DFT results

rev-vdW-DF2//r2SCAN+rVV10 run on β-Si3N4(0001) with 6.0 NH2 and 6.0 NH per nm², etch step (*N)2(*NH)SiF + H2O(g) → (*N)2SiF(OH)···*NH2 (H2O adding across the Si-N back bond (to *NH); biaxially strained by -2%), 1.44 nm² cell (remark: r2SCAN+rVV10 missed its lab check on barriers) finished: activation barrier (from the adsorbed state) = 1.73 eV, transition-state energy (relative to the separated reactants) = 1.30 eV, reverse barrier = 0.67 eV
RPBE//r2SCAN+rVV10 run on Cu(111) (clean surface), reaction AcOH → OAc* + H* (by O-H scission; AcOH = acetic acid), 0.88 nm² cell (remark: r2SCAN+rVV10 missed its lab check on barriers) finished: activation barrier (from the adsorbed state) = 0.83 eV, transition-state energy (relative to the separated reactants) = 0.96 eV
ωB97M-V//r2SCAN+rVV10 run on amorphous SiO2 with 4.1 OH per nm², carrying the product of O-H* + Mo(PhEt)2 → O-Mo(PhEt)(PhEt·H)*, reaction Mo(PhEt)(PhEt·H)* + H2 → MoH(PhEt)(PhEt·H)* + H* (with that H on an atom that held the fragment), 1.45 nm² cell (remark: not checked against measurements; a lower path may exist; a structure isn't fully relaxed; one patch of a glass that a learned potential made; the precursor's own reaction is doubtful; the saddle covers only part of the step; the slab has a lower form) finished: activation barrier (from the adsorbed state) = 1.12 eV, transition-state energy (relative to the separated reactants) = 1.03 eV
r2SCAN+rVV10 run on Si(001)-(2×1) with spectator H adatoms and a single Sn atom buried directly below the reaction site, reaction SiHCl3(g) → SiHCl2* + Cl* (dissociative adsorption) at the two atoms of one dimer (bare Si and bare Si), 2.36 nm² cell (remark: this method missed its lab check on barriers) finished: activation barrier (from the adsorbed state) = 0.19 eV, transition-state energy (relative to the separated reactants) = -0.20 eV, reverse barrier = 2.22 eV, overall barrier (largest rise from any state to a later one) = 0.19 eV
optB88-vdW//r2SCAN+rVV10 run on (110)-oriented silicon terminated with one hydrogen per topmost surface atom, reaction Si-H* + SiHCl3 → Si-SiHCl2* + HCl, 1.25 nm² cell (remark: r2SCAN+rVV10 missed its lab check on barriers) finished: activation barrier (from the adsorbed state) = 2.46 eV, transition-state energy (relative to the separated reactants) = 2.04 eV
rev-vdW-DF2//r2SCAN+rVV10 run on hydroxylated (-111) surface of monoclinic ZrO2, with 4.5 bridging OH groups per nm², reaction RuCpEt(CO)2 → Ru(C5H5)Et(CO)* + CO (RuCpEt(CO)2 = dicarbonyl(cyclopentadienyl)(ethyl)ruthenium), 1.33 nm² cell (remark: r2SCAN+rVV10 missed its lab check on barriers) finished: activation barrier (from the adsorbed state) = 1.91 eV, transition-state energy (relative to the separated reactants) = 1.20 eV
ωB97M-V//r2SCAN+rVV10 with a CCSD(T) cluster correction run on H-terminated Si(001)-(2×1) except at the reaction site, reaction AsH3(g) → AsH2* + H* (dissociative adsorption) at the two atoms of one dimer (bare Ge and bare Ge), 2.36 nm² cell (remark: r2SCAN+rVV10 missed its lab check on barriers) finished: activation barrier (from the adsorbed state) = 0.75 eV, transition-state energy (relative to the separated reactants) = -0.01 eV, reverse barrier = 2.09 eV
r2SCAN+rVV10 run on hydrogen-terminated 4H-SiC (0001) with bilayer-height steps, reaction H* + H* → H2(g) (recombinative desorption) at an atom of a step's edge and a top atom bonded to it (C-H and Si-H), 2.62 nm² cell (remark: this method missed its lab check on barriers) finished: activation barrier = 3.43 eV, reverse barrier (from the adsorbed products) = 0.51 eV
RPBE//r2SCAN+rVV10 run on fluorinated m-HfO2(-111) with 18.3 F/nm², ligand transfer F* + HI → I* + HF, which hands I to a top Hf atom (originally bonded to 5 F and 3 O), 1.31 nm² cell (remark: r2SCAN+rVV10 missed its lab check on barriers; a lower path may exist; the starting site has a lower form; the surface is metastable, as it has a lower form) finished: activation barrier (from the adsorbed state) = 1.35 eV, transition-state energy (relative to the separated reactants) = 1.63 eV, reverse barrier (from the adsorbed products) = 0.24 eV, overall barrier (largest rise from any state to a later one, desorption included) = 1.63 eV
HSE06-D3(BJ)//r2SCAN+rVV10 with a ωB97M-V cluster correction run on Ge(100)-(2×1), with one H on each dimer atom, etch step (*Ge)2(*GeH)GeH + HCl(g) → (*Ge)2GeHCl + *GeH2 (HCl breaking the Ge-Ge dimer bond), 1.28 nm² cell (remark: r2SCAN+rVV10 missed its lab check on barriers; a lower path may exist) finished: activation barrier (from the adsorbed state) = 1.61 eV, transition-state energy (relative to the separated reactants) = 1.46 eV, reverse barrier = 2.07 eV, overall barrier (largest rise from any state to a later one) = 1.61 eV
HSE06-D3(BJ)//r2SCAN+rVV10 run on amorphous Al2O3 with 7.2 OH per 100 Å² of surface, reaction C6H13S* + H* → HexSH at a full inhibitor layer of hexanethiol (bound by HexSH + OH* → C6H13S* + H2O; 4.5 per nm²), 1.11 nm² cell (remark: r2SCAN+rVV10 missed its lab check on layers' densities and losses; one patch of a glass that a learned potential made; the slab has a lower form) finished: activation barrier = 1.05 eV, reaction energy (to the adsorbed products) = 0.28 eV, reaction energy (to the separated products) = 1.71 eV, desorption energy of the gaseous product = 1.43 eV
r2SCAN+rVV10 run on amorphous TiO2 with 4.1 OH per 100 Å² of surface, reaction O-H* + Hf(MeCp)2Me(OMe) → O-Hf(MeCp)2Me* + MeOH (Hf(MeCp)2Me(OMe) = methoxo(methyl)bis(methylcyclopentadienyl)hafnium), 1.46 nm² cell (remark: this method missed its lab check on barriers; one patch of a glass that a learned potential made) finished: activation barrier (from the adsorbed state) = 0.57 eV, transition-state energy (relative to the separated reactants) = -1.06 eV
rev-vdW-DF2//r2SCAN+rVV10 run on H-passivated Si(001)-2×1, except at the reaction site, with a single As atom in the closest non-bonded top-layer site of the same type, reaction Cl* + H* → HCl(g) (recombinative desorption) at neighbouring atoms of two dimers in one row (Si-Cl and Si-H), no H on As, 2.36 nm² cell (remark: r2SCAN+rVV10 missed its lab check on barriers) finished: activation barrier = 2.74 eV, reverse barrier (from the adsorbed products) = -0.09 eV, overall barrier (largest rise from any state to a later one, desorption included) = 3.09 eV
RPBE//r2SCAN+rVV10 run on Mo(110) (clean surface), reaction BuPO3H2 → O2P(OH)Bu* + H* (by O-H scission; BuPO3H2 = butylphosphonic acid), 1.12 nm² cell (remark: r2SCAN+rVV10 missed its lab check on barriers) finished: activation barrier (from the adsorbed state) = 0.18 eV, transition-state energy (relative to the separated reactants) = -0.14 eV
rev-vdW-DF2//r2SCAN+rVV10 run on bare TiN(100), reaction MoCl5 → MoCl4* + Cl* at a full inhibitor layer of ethanol (bound by EtOH → C2H5O* + ½ H2; 6.7 per nm²), 1.78 nm² cell (remark: not checked against measurements; an unconfirmed saddle; the adsorbed precursor is ionized, so this holds only at about one per cell) finished: activation barrier (from the adsorbed state) = 1.18 eV